Calculated properties

Q: What does SevenNet-0 (machine-learned potential) give for WCo in Pm-3m (remark: not the ground state)?
A: The elastic constant C11 is 126.2 GPa, the elastic constant C12 is 252.0 GPa and the elastic constant C44 is 16.49 GPa.

Task: estimate the SevenNet-0 (machine-learned potential) result for Cd6Rh2Pt in P-3m1, No. 164.
Answer: elastic constant C11 131.9 GPa, elastic constant C12 91.59 GPa, elastic constant C13 69.69 GPa, elastic constant C33 142.6 GPa and elastic constant C44 13.49 GPa

Task: estimate the PET-OMat-S (machine-learned potential) result for NiAuPd3Al in P-6m2.
Answer: elastic constant C11 240.5 GPa, elastic constant C12 154.5 GPa, elastic constant C13 85.63 GPa, elastic constant C33 293.6 GPa and elastic constant C44 -1.16 GPa

Q: What does SevenNet-l3i5 (machine-learned potential) give for Fe2MnPd in Fm-3m?
A: The elastic constant C11 is 205.1 GPa, the elastic constant C12 is 249.2 GPa and the elastic constant C44 is -1.91 GPa.

Q: What does r2SCAN meta-GGA give for BaMgC2N4 in R-3m, No. 166?
A: The elastic constant C11 is 57.93 GPa, the elastic constant C12 is 50.51 GPa, the elastic constant C13 is 57.67 GPa, the elastic constant C33 is 243.7 GPa and the elastic constant C44 is 4.89 GPa.

Q: What does SevenNet-l3i5 (machine-learned potential) give for HfRhCoGa in F-43m, No. 216?
A: The elastic constant C11 is 172.2 GPa, the elastic constant C12 is 180.1 GPa and the elastic constant C44 is 37.78 GPa.

Q: What does SevenNet-l3i5 (machine-learned potential) give for ReCo2Ge in Fm-3m, No. 225?
A: The elastic constant C11 is 224.7 GPa, the elastic constant C12 is 281.4 GPa and the elastic constant C44 is 59.96 GPa.

Q: What does MACE-MPA-0 (machine-learned potential) give for BaCu2GeS4 in I-42m?
A: The elastic constant C11 is 69.90 GPa, the elastic constant C12 is 70.80 GPa, the elastic constant C13 is 41.78 GPa, the elastic constant C33 is 49.97 GPa and the elastic constant C44 is 20.50 GPa.

Q: What does r2SCAN meta-GGA give for CrVZrN3 in P3m1, No. 156 (remark: doubtful)?
A: The elastic constant C11 is 298.8 GPa, the elastic constant C12 is 310.8 GPa, the elastic constant C13 is 138.1 GPa, the elastic constant C33 is 436.1 GPa and the elastic constant C44 is 157.7 GPa.

Task: estimate the MACE-MPA-0 (machine-learned potential) result for Au3Si in Pm-3m, No. 221.
Answer: elastic constant C11 116.1 GPa, elastic constant C12 113.2 GPa and elastic constant C44 -9.92 GPa

Q: What does PET-OMat-S (machine-learned potential) give for RuPt2Ni2Co5 in P4mm?
A: The elastic constant C11 is 123.9 GPa, the elastic constant C12 is 245.2 GPa, the elastic constant C13 is 162.7 GPa, the elastic constant C33 is 221.6 GPa and the elastic constant C44 is 122.7 GPa.

Task: estimate the DFT-LDA result for KInO2 in R-3m, No. 166 (remark: doubtful: the cell is unstable against strain in DFT).
Answer: elastic constant C11 148.3 GPa, elastic constant C12 52.09 GPa, elastic constant C13 34.96 GPa, elastic constant C33 269.5 GPa and elastic constant C44 -45.68 GPa

Task: estimate the SevenNet-0 (machine-learned potential) result for FeCo2Pb in Fm-3m, No. 225 (constrained to the FeCo2Ga lattice).
Answer: elastic constant C11 284.6 GPa, elastic constant C12 291.2 GPa and elastic constant C44 91.64 GPa

Task: estimate the GGA-PBEsol result for Co2PtPd in P4/mmm.
Answer: elastic constant C11 439.0 GPa, elastic constant C12 102.2 GPa, elastic constant C13 171.5 GPa, elastic constant C33 320.4 GPa, elastic constant C44 143.2 GPa and Poisson's ratio (Hill average) 0.287

Task: estimate the GGA-PBEsol result for AuNiP in P4/nmm, No. 129 (remark: doubtful: the cell is unstable against strain in DFT).
Answer: elastic constant C11 175.1 GPa, elastic constant C12 128.3 GPa, elastic constant C13 142.4 GPa, elastic constant C33 270.5 GPa and elastic constant C44 -40.32 GPa

Task: estimate the SevenNet-0 (machine-learned potential) result for Lu4CGa2 in I4/mmm, No. 139.
Answer: elastic constant C11 134.1 GPa, elastic constant C12 31.62 GPa, elastic constant C13 31.97 GPa, elastic constant C33 88.69 GPa and elastic constant C44 -0.17 GPa

Q: What does PET-OMat-S (machine-learned potential) give for In6Al2O in Fm-3m, No. 225?
A: The elastic constant C11 is 36.13 GPa, the elastic constant C12 is 42.78 GPa and the elastic constant C44 is -15.09 GPa.

Q: What does r2SCAN meta-GGA give for MgPb3Se4 in P-43m, No. 215 (remark: doubtful: the cell is unstable against strain in DFT)?
A: The elastic constant C11 is 40.10 GPa, the elastic constant C12 is 35.31 GPa and the elastic constant C44 is -13.28 GPa.

Task: estimate the MACE-MPA-0 (machine-learned potential) result for K2Cd in P6/mmm, No. 191.
Answer: elastic constant C11 6.31 GPa, elastic constant C12 6.68 GPa, elastic constant C13 -0.37 GPa, elastic constant C33 10.69 GPa and elastic constant C44 -0.29 GPa

Q: What does WC give for Ba2In in P-62m, No. 189?
A: The elastic constant C11 is 23.65 GPa, the elastic constant C12 is 24.89 GPa, the elastic constant C13 is 16.44 GPa, the elastic constant C33 is 30.64 GPa and the elastic constant C44 is 13.11 GPa.

Task: estimate the DFT-LDA result for NbInF3 in Pm-3m, No. 221 (remark: doubtful: the cell is unstable against strain in DFT).
Answer: elastic constant C11 174.8 GPa, elastic constant C12 75.39 GPa and elastic constant C44 -31.70 GPa

Task: estimate the SevenNet-0 (machine-learned potential) result for Ni7Co in R-3m (on the lattice of Mn7Co).
Answer: elastic constant C11 321.4 GPa, elastic constant C12 149.8 GPa, elastic constant C13 93.03 GPa, elastic constant C33 364.0 GPa and elastic constant C44 29.91 GPa

Task: estimate the PET-MAD-S 1.6 (machine-learned potential) result for SbGa3P4 in P3m1, No. 156.
Answer: elastic constant C11 125.7 GPa, elastic constant C12 42.32 GPa, elastic constant C13 26.60 GPa, elastic constant C33 117.5 GPa and elastic constant C44 -38.97 GPa

Q: What does DFT-LDA give for titanium nitride bromide (TiNBr) in R-3m, No. 166 (constrained to the ZrNBr lattice)?
A: The elastic constant C11 is 96.41 GPa, the elastic constant C12 is 15.48 GPa, the elastic constant C33 is -0.35 GPa and the elastic constant C44 is 7.28 GPa.

Task: estimate the PET-OMat-S (machine-learned potential) result for IrNi3SiGe in P-6m2, No. 187.
Answer: elastic constant C11 222.4 GPa, elastic constant C12 293.4 GPa, elastic constant C13 128.6 GPa, elastic constant C33 268.9 GPa and elastic constant C44 9.65 GPa

Q: What does HSE06 hybrid DFT give for HfTa2Zn3 in P4/mmm (remark: doubtful: the cell is unstable against strain in DFT)?
A: The elastic constant C11 is 92.17 GPa, the elastic constant C12 is 207.5 GPa, the elastic constant C13 is 120.2 GPa, the elastic constant C33 is 217.8 GPa and the elastic constant C44 is 77.74 GPa.

Q: What does PET-OMAD-S (machine-learned potential) give for HfTaW2Ge2 in P4mm (remark: doubtful: the cell is unstable against strain in DFT)?
A: The elastic constant C11 is 220.9 GPa, the elastic constant C12 is 246.9 GPa, the elastic constant C13 is 113.2 GPa, the elastic constant C33 is 400.2 GPa and the elastic constant C44 is 49.67 GPa.

Q: What does PET-MAD-S 1.6 (machine-learned potential) give for ZrRh4Ga3 in R-3m, No. 166?
A: The elastic constant C11 is 230.0 GPa, the elastic constant C12 is 181.0 GPa, the elastic constant C13 is 141.6 GPa, the elastic constant C33 is 267.9 GPa and the elastic constant C44 is 24.70 GPa.

Task: estimate the EAM (force field) result for MoCo2Ni in I4/mmm (remark: doubtful: it relaxed to a cell whose proportions differ from the given one's by over 8%).
Answer: elastic constant C11 112.8 GPa, elastic constant C12 195.0 GPa, elastic constant C13 137.2 GPa, elastic constant C33 195.1 GPa and elastic constant C44 85.17 GPa

Task: estimate the PET-OMat-S (machine-learned potential) result for Ir2NbGe2 in I4/mmm, No. 139.
Answer: elastic constant C11 261.0 GPa, elastic constant C12 144.3 GPa, elastic constant C13 136.4 GPa, elastic constant C33 301.4 GPa and elastic constant C44 -6.30 GPa

Q: What does MACE-MPA-0 (machine-learned potential) give for TaNi in Pm-3m, No. 221 (remark: doubtful: the cell is unstable against strain in DFT)?
A: The elastic constant C11 is 139.1 GPa, the elastic constant C12 is 201.5 GPa and the elastic constant C44 is 48.59 GPa.

Task: estimate the GGA-PBEsol result for LaAg3Sb2 in P-3m1, No. 164.
Answer: elastic constant C11 149.2 GPa, elastic constant C12 62.28 GPa, elastic constant C13 47.69 GPa, elastic constant C33 101.8 GPa and elastic constant C44 10.99 GPa